Calculated properties

Cu2RhSe2S (C2/m) by r2SCAN => absorption of a small sphere in water (400 to 700 nm) 21 μm²/μm³, absorption of a small sphere in water (700 to 1350 nm) 5.6 μm²/μm³
Sr₄Pd₃P (Pmm2, #25) by r2SCAN => absorption of a small sphere in water (400 to 700 nm) 19 μm²/μm³, absorption of a small sphere in water (700 to 1350 nm) 9.3 μm²/μm³
Co₆AlGe (P4/mmm, #123) by r2SCAN => absorption of a small sphere in water (400 to 700 nm) 18 μm²/μm³, absorption of a small sphere in water (700 to 1350 nm) 5.4 μm²/μm³
DyCo3B2 (P6/mmm) by r2SCAN => absorption of a small sphere in water (400 to 700 nm) 16 μm²/μm³, absorption of a small sphere in water (700 to 1350 nm) 4.7 μm²/μm³
Ni₃PtSi₂ (P4mm, #99) by r2SCAN => absorption of a small sphere in water (400 to 700 nm) 14 μm²/μm³, absorption of a small sphere in water (700 to 1350 nm) 5.0 μm²/μm³
CaY₂Ag₂Al₇ (R3̄m, #166) by r2SCAN => absorption of a small sphere in water (400 to 700 nm) 13 μm²/μm³, absorption of a small sphere in water (700 to 1350 nm) 4.5 μm²/μm³
Ti₉NbAl₂ (P4/mmm, #123) by r2SCAN => absorption of a small sphere in water (400 to 700 nm) 14 μm²/μm³, absorption of a small sphere in water (700 to 1350 nm) 4.4 μm²/μm³
Ca₂Mg₃Zn₄ (Cmce, #64) by r2SCAN => absorption of a small sphere in water (400 to 700 nm) 20 μm²/μm³, absorption of a small sphere in water (700 to 1350 nm) 3.3 μm²/μm³
Y5Au2Bi (I4/mcm) by r2SCAN => absorption of a small sphere in water (400 to 700 nm) 22 μm²/μm³, absorption of a small sphere in water (700 to 1350 nm) 6.9 μm²/μm³
MnAl₂ (Pnma, #62) by r2SCAN => absorption of a small sphere in water (400 to 700 nm) 11 μm²/μm³, absorption of a small sphere in water (700 to 1350 nm) 4.1 μm²/μm³
ZrZn₁₁Al (C2/m, #12) by r2SCAN => absorption of a small sphere in water (400 to 700 nm) 7.0 μm²/μm³, absorption of a small sphere in water (700 to 1350 nm) 3.6 μm²/μm³
CuZnP (R3m, #160) by r2SCAN => absorption of a small sphere in water (400 to 700 nm) 4.1 μm²/μm³, absorption of a small sphere in water (700 to 1350 nm) 1.3 μm²/μm³
Y₂PdAuGa₄ (Amm2, #38) by r2SCAN => absorption of a small sphere in water (400 to 700 nm) 14 μm²/μm³, absorption of a small sphere in water (700 to 1350 nm) 4.5 μm²/μm³
ZrRhPdPt (Pmmm, #47) by r2SCAN => absorption of a small sphere in water (400 to 700 nm) 7.0 μm²/μm³, absorption of a small sphere in water (700 to 1350 nm) 3.9 μm²/μm³
PuAlSiH (P6̄m2, #187) by r2SCAN => absorption of a small sphere in water (400 to 700 nm) 10 μm²/μm³, absorption of a small sphere in water (700 to 1350 nm) 4.4 μm²/μm³
Ti₃NbAl₂C₂ (P3m1, #156) by r2SCAN => absorption of a small sphere in water (400 to 700 nm) 12 μm²/μm³, absorption of a small sphere in water (700 to 1350 nm) 5.9 μm²/μm³
Pt₄B (Ccce, #68) by r2SCAN => absorption of a small sphere in water (400 to 700 nm) 21 μm²/μm³, absorption of a small sphere in water (700 to 1350 nm) 4.5 μm²/μm³
Mg₁₀In₆Ga (P3̄1m, #162) by r2SCAN => absorption of a small sphere in water (400 to 700 nm) 7.8 μm²/μm³, absorption of a small sphere in water (700 to 1350 nm) 1.8 μm²/μm³
LaIrZn₂Al (Imm2, #44) by r2SCAN => absorption of a small sphere in water (400 to 700 nm) 20 μm²/μm³, absorption of a small sphere in water (700 to 1350 nm) 3.6 μm²/μm³
ordered Tl₂Te₀.₅Se₂.₅ (I4/m, #87) by r²SCAN+rVV10 => absorption of a small sphere in water (400 to 700 nm) 19 μm²/μm³, absorption of a small sphere in water (700 to 1350 nm) 3.8 μm²/μm³
Pd₃Pt₂Au₄ (C2/m, #12) by r2SCAN => absorption of a small sphere in water (400 to 700 nm) 18 μm²/μm³, absorption of a small sphere in water (700 to 1350 nm) 3.8 μm²/μm³
CaAg₄As₂ (R3̄m, #166) by r2SCAN => absorption of a small sphere in water (400 to 700 nm) 12 μm²/μm³, absorption of a small sphere in water (700 to 1350 nm) 2.0 μm²/μm³
YbFe₂Ge₂ (I4/mmm, #139) by r2SCAN => absorption of a small sphere in water (400 to 700 nm) 19 μm²/μm³, absorption of a small sphere in water (700 to 1350 nm) 7.5 μm²/μm³
TiNb₅ (Cmmm, #65) by r2SCAN => absorption of a small sphere in water (400 to 700 nm) 14 μm²/μm³, absorption of a small sphere in water (700 to 1350 nm) 3.8 μm²/μm³